Calculated properties

OH on an otherwise clean Al(111) surface, molecular adsorption, coverage 0.91 nm⁻² by r2SCAN+rVV10 → min. d(O–Al), adsorbate O to surface Al 2.03 angstrom, largest change in O-H bond length on adsorption -0.002 angstrom
COOH adsorbate on the Al/Ni-terminated NiAl(110) facet by rev-vdW-DF2 → minimum bond length from adsorbed-species oxygen to surface aluminum 1.89 angstrom, minimum bond length from adsorbed-species carbon to surface nickel 1.89 angstrom, minimum bond length from adsorbed-species carbon to surface aluminum 2.51 angstrom, max. O-C bond length (adsorbate) 1.34 angstrom, r(O–H) within the adsorbate 0.98 angstrom
tBuOH adsorbed on bare α-Al2O3(0001), coverage 0.73 per nm², intact by r2SCAN+rVV10 → min. d(O–Al), adsorbate O to surface Al 1.88 angstrom, largest change in C-O bond length on adsorption 0.055 angstrom